Simulation summary

HfSnO4 (C2/m) | r²SCAN | lattice constant a: 11.15 Å | lattice constant b: 3.993 Å | lattice constant c: 7.958 Å | density: 7.260 g/cm³ | mean distance to the nearest neighbour: 2.048 Å | β of the conventional cell: 111.2 °